Computed values

monoclinic Cu2NiO4(021) surface in C2/c (terminated by half a plane of O over half a plane of Cu, half a plane of O and O) was studied in r2SCAN+U, where its theoretical energy gap at the surface equals 0.19 eV.